gas-phase reaction MoO2Br2 + SiH(OSiH3)3 → MoH(O)(OSi(OSiH3)3)Br2, second reactant: a molecular model of a hydride; surface modeled: silica; ωB97M-V//ωB97X-D3(BJ); Eckart tunnelling correction κ for the highest-energy TS at 100 °C 1; Eckart tunnelling correction κ for the highest-energy TS at 200 °C 1; Eckart tunnelling correction κ for the highest-energy TS at 300 °C 1; Eckart tunnelling correction κ for the highest-energy TS at 400 °C 1
reaction of adsorbed cyclo[CCH(O)CH2CHCHCH] with adsorbed O to adsorbed cyclo[CCH(O)CHCHCHCH] and OH on Ru(10-11); harmonic transition-state theory on r2SCAN+rVV10//rev-vdW-DF2 (remark: the same calculation in rev-vdW-DF2 missed its lab check on barriers; a much lower path may exist); log10 of the forward rate coefficient in s⁻¹ per surface site at 200 °C, for unit coverages of the reactants -3.1; log10 of the forward rate coefficient in s⁻¹ per surface site at 300 °C, for unit coverages of the reactants -0.2; log10 of the forward rate coefficient in s⁻¹ per surface site at 400 °C, for unit coverages of the reactants 1.8; 300 °C reverse rate constant per site at unit coverages, log10(k/s⁻¹) -0.5
amorphous Ga2O3, hydroxyl's H at interstitial H (charge -1; with two electrons trapped on metals); r2SCAN meta-GGA (remark: such values missed their lab check, which had only other elements; a learned potential made the glass; most sites include a lasting rearrangement of the glass; most sites are probably less stable than at charge +1); absolute ²H quadrupole coupling constant C_Q, averaged over 16 sites 0.233 MHz; ²H C_Q magnitude (min. of 16 sites) 0.117 MHz; maximum magnitude of the ²H quadrupolar coupling constant C_Q over 16 sites 0.307 MHz; 1σ scatter of absolute ²H C_Q values over 16 sites 0.052 MHz
the reaction CHCHCH* → C2H2* + CH* on Si-terminated tetragonal MoSi2(112); r2SCAN+rVV10//rev-vdW-DF2 (remark: not checked against measurements; the surface itself rearranges); ΔEr (each adsorbed species calculated separately) -0.33 eV